Mo2ScCaO8 in I-4 | r²SCAN+U | electric field gradient Vzz at Ca -0.94 ×10²¹ V/m² | asymmetry parameter of the electric field gradient at Ca 0.00 | unsigned quadrupole coupling constant (QCC) of Ca 0.923 MHz | highest Ca NQR frequency 0.198 MHz | electric field gradient Vzz at Sc 2.51 ×10²¹ V/m² | asymmetry parameter of the electric field gradient at Sc 0.00
Zr5Bi3N in P63/mcm | DFT (r2SCAN) | electric field gradient Vzz at Bi -36.1 ×10²¹ V/m² | asymmetry parameter of the electric field gradient at Bi 0.78 | unsigned quadrupole coupling constant (QCC) of Bi 368 MHz | highest Bi NQR frequency 58.2 MHz | electric field gradient Vzz at N -0.39 ×10²¹ V/m² | asymmetry parameter of the electric field gradient at N 0.00